First-principles data

Crystal; Space group; Case; Method; Remark; mh* (harmonic average over directions) [m₀]
ordered Mg2Sn0.5Si0.5O4; F-43m; -2.4% biaxial strain in the (001) plane; vdW-DF-C09; doubtful; 2.977
Cu2GaO4Sc; P-3m1; -; AM05; -; 1.402